First-principles data

| Crystal | Symmetry | System | Method | Remark | Surface energy [J/m2] |
|---|---|---|---|---|---|
| NaFeGe2O6 | #15 | (001) slab, d_slab = 5.3 Å | MS1 | not the ground state; doubtful: it includes the strain energy of another functional's geometry | 1.1 |